Simulation summary

At the DFT-r2SCAN level, AlBGa2N4 (P3m1, no. 156) shows an effective mass of electrons of 0.31 m_e. At the DFT-PBEsol level, Sr2Zr7O16 (strontium zirconium oxide) (R-3, no. 148) (remark: doubtful) shows an effective mass of electrons of 2.83 m_e.